cobalt disilicide (Fm-3m), fluorite structure, [100] tension superimposed on a constant hydrostatic tension of 2 GPa, other stress components relaxed, stress and strain relative to the hydrostatic state
functional: r²SCAN
remark: run without spin, though a magnetic state lies lower at the highest stress; past the first instability in r2SCAN
lateral strain normal to both the tensile axis and [010] at 45% elongation: -9.0 %
lateral strain normal to both the tensile axis and [010] at 47.5% elongation: -9.2 %
lateral strain normal to both the tensile axis and [010] at 50% elongation: -9.4 %
lateral strain normal to both the tensile axis and [010] at 52.5% elongation: -9.5 %
lateral strain normal to both the tensile axis and [010] at 55% elongation: -9.7 %
lateral strain normal to both the tensile axis and [010] at 57.5% elongation: -9.8 %

Rh_3 on single-layer WS2, putative global minimum, unreacted with the surface
functional: r²SCAN+rVV10
remark: this method missed its lab check
−E_form per atom of the adsorbed cluster, relative to isolated adatoms (positive = stable): 0.55 eV
E_(N−1) + E1 − EN (adsorbed clusters and isolated adatom): 0.96 eV
ΔE per atom relative to bulk metal: 2.57 eV
cluster binding energy per atom with respect to atoms in vacuum (> 0 if bound): 3.22 eV

amorphous SiO2 with 4.1 OH per nm², reaction [CHO2]* + MoO2Cl2 → Cl* + [CHO2]MoO2Cl at a full inhibitor layer of HCOOH (bound by HCOOH + OH* → CHO2* + H2O; 4.1 per nm²), less one molecule per cell,, 1.45 nm² cell, gas at 10 Pa
functional: transition-state theory on r²SCAN+rVV10
remark: not checked against measurements; one patch of a glass that a learned potential made; the slab has a lower form; with estimated vibrations
base-10 logarithm of the Arrhenius A factor for reaction from the adsorbed precursor state in s⁻¹ at 400 °C: 13.2
log10 of the forward rate constant from the adsorbed state (s⁻¹) at 400 °C: 0.6

CH3CH2I(ads) → C2H5(ads) + I(ads) on the Rh(111) surface
functional: harmonic transition-state theory on rev-vdW-DF2
remark: this method missed its lab check on barriers
log10(kf/s⁻¹) at 200 °C: 9.6
log10(kf/s⁻¹) at 300 °C: 10.2
log10(kf/s⁻¹) at 400 °C: 10.7
log10 of the reverse rate coefficient in s⁻¹ per surface site at 300 °C, for unit coverages of the reacting species: -0.7
log10 of the probability of reaction per surface impingement from the gas at 300 °C: 0.0

the aqueous cleavage of the Ge-H bond of Ge(GeH3)2(OH)-H (a cluster model of germanium) by HF2⁻, 3 further explicit waters, etchant at 1 mol/L, associative path
functional: PBE0-D3(BJ)/SMD//B3LYP-D4
remark: this method missed its lab check; the change with temperature is unreliable; ωB97M-V's barriers for Ge and SiGe are far above those from measured etch rates
log10(k_Eyring/s⁻¹) per bond at 80 °C with 1 mol/L etchant: -5.7

amorphous HfO2 surface with an OH density of 6.7 nm⁻², reaction O-H* + Hf(NMe2)4 → O-Hf(NMe2)3* + HNMe2 (Hf(NMe2)4 = tetrakis(dimethylamido)hafnium) at a full inhibitor layer of 1,3-dimethylimidazol-2-ylidene (bound by IMe + H* → C5H9N2*; 0.8 per nm²), surface cell area 1.19 nm²
functional: ωB97M-V//r²SCAN+rVV10
remark: not checked against measurements; crowded by its periodic images; one patch of a glass that a learned potential made
ETS − EIS, with the adsorbed state as initial state (IS): 0.27 eV

F_i defect in amorphous In-Ga-Zn oxide, cation ratio In:Ga:Zn = 1:1:2, fluoride site in the -1 state, F–cation distances 2.00 Å (Zn), 2.39 Å (Zn), 2.49 Å (In), EF at the CB edge, w.r.t. ½F2
functional: r²SCAN
remark: a learned potential made the glass; not checked against measurements; one site in one model
E_f (q = -1): -3.02 eV

ZrF3–OZr(OH)3 + H3O⁺(aq) (Zr–O acid hydrolysis, ZrO2 cluster model), microsolvated by 3 additional H2O, c(etchant) = 1 mol/L, bond hydrolysis
functional: LC-ωPBE-D3(BJ)/SMD//B3LYP-D4
remark: this method missed its lab check; includes the metal's uptake of water; the metal may hold too few waters; forms with a further bridge, which can be much lower, were left out
complexation free energy at 25 °C (reactant complex minus separated reactants): -112.5 kJ mol⁻¹
relative Gibbs free energy of the Zr–O cleavage TS at 25 °C (separated reactants = 0): -60.7 kJ mol⁻¹
G_rel of the product complex (25 °C, reference: infinitely separated reactants): -83.3 kJ mol⁻¹